Calculated properties

Crystal; System; Functional; Remark; E_VBM − E_vac for the upper half of the slab [eV]; CBM of the slab's upper half vs. vacuum [eV]
hydroxylated β-Ga2O3(010) (terminal OH: 5.8 nm⁻², bridging OH: 5.8 nm⁻²) after 0.7 OH → Br substitutions per nm²; surface area of 1.37 nm² per cell; r2SCAN+rVV10; -; -7.18; -3.76
hydroxylated bixbyite In2O3(111), with 3.4 bridging OH per nm², after adsorbing 4.5 HF per nm²; 1.78 nm² cell; r2SCAN+rVV10; a rebuilt layer, which a real surface needn't reach; -7.02; -5.06
hydroxylated monoclinic ZrO2(-111), with 4.5 bridging OH per nm², after replacing 0.8 OH per nm² by F; 1.33 nm² cell; HSE06//r2SCAN+rVV10; -; -7.49; -2.04
hydroxylated α-Al2O3(0001) (15.3 μ-OH nm⁻²) after adsorbing 2.9 HCl nm⁻²; surface area of 1.37 nm² per cell; r2SCAN+rVV10; -; -7.83; -1.94
hydroxylated α-cristobalite SiO2(101) with 4.9 single silanols per nm²; surface area of 1.63 nm² per cell; r2SCAN+rVV10; -; -8.31; -1.58
hydroxylated rutile SnO2(110), with 4.7 terminal OH and 4.7 bridging OH per nm², after adsorbing 4.7 HCl per nm²; surface area of 1.29 nm² per cell; r2SCAN+rVV10; sensitive to the slab's thickness; -7.78; -5.83
hydroxylated monoclinic HfO2(001), with 7.6 bridging OH per nm²; surface area of 1.05 nm² per cell; HSE06//r2SCAN+rVV10; -; -7.85; -1.85
clean InP(110) surface after uptake of 8.2 F atoms/nm²; surface area of 1.47 nm² per cell; HSE06//r2SCAN+rVV10; "a rebuilt layer, which a real surface needn't reach; r2SCAN+rVV10 missed its lab check on level shifts"; -6.83; -4.89
hydroxyl-covered (111) facet of bixbyite-structured Y2O3 carrying 3.1 bridged OH groups per square nanometer, after taking up 0.5 HF per square nanometer; surface area of 1.94 nm² per cell; HSE06//r2SCAN+rVV10; -; -5.90; -0.99
initially bare AlN(10-10), after adsorbing 6.5 H per nm²; 0.93 nm² cell; HSE06//r2SCAN+rVV10; -; -6.88; -2.37
initially bare rutile TiO2(110), after adsorbing 7.8 HBr per nm²; 1.15 nm² cell; HSE06//r2SCAN+rVV10; sensitive to the slab's thickness; -8.01; -5.87
H-terminated Si(110) (one H per top Si atom) with 7.2 H per nm² replaced by Br; surface area of 1.25 nm² per cell; r2SCAN+rVV10; "a rebuilt layer, which a real surface needn't reach; this method missed its lab check on level shifts"; -5.67; -4.57